First-principles data

La5GeTe4 [I4/m]
functional: r2SCAN+rVV10
states at Fermi level with spin-orbit coupling: 0.53 per eV per atom

Y2In5Ga [Pbam]
functional: r2SCAN
interband ε2 (3 eV): 11
interband ε2 (5 eV): 7.2

K2PaUS6 [P4/mmm]
functional: r2SCAN+rVV10
sizes of spin moments (with spin-orbit coupling, U): 1.06 μB

Sc2HfNi4Si4 [Immm]
functional: r2SCAN
reflectance (450 nm): 44 %
reflectance (550 nm): 50 %
reflectance (633 nm): 50 %
reflectance (650 nm): 50 %

Ca2Rh5B2Sb [P4/mbm]
functional: r2SCAN
field gradient Vzz (Ca): 3.25 ×10²¹ V/m²
field gradient's asymmetry (Ca): 0.79
quadrupole coupling size (Ca): 3.21 MHz
highest NQR line (Ca): 0.641 MHz
field gradient Vzz (B): -0.43 ×10²¹ V/m²
field gradient's asymmetry (B): 0.77

Zr2Rh2Ga [Immm]
functional: r2SCAN
field gradient Vzz (Ga): 11.2 ×10²¹ V/m²
field gradient's asymmetry (Ga): 0.77
quadrupole coupling size (Ga): 46.2 MHz
highest NQR line (Ga): 25.3 MHz

Cs2KLuSb2 [Ibam]
functional: r2SCAN+rVV10
field gradient Vzz (Cs): 4.42 ×10²¹ V/m²
field gradient's asymmetry (Cs): 0.85
quadrupole coupling size (Cs): 0.367 MHz
highest NQR line (Cs): 0.072 MHz
field gradient Vzz (K): -2.77 ×10²¹ V/m²
field gradient's asymmetry (K): 0.32

Sr2RhIr3Ge4 [P-4m2]
functional: r2SCAN
mean Bader basin volume (Sr): 16.9 Å³
mean Bader basin volume (Rh): 19.5 Å³
mean Bader basin volume (Ir): 23.8 Å³
mean Bader basin volume (Ge): 15.8 Å³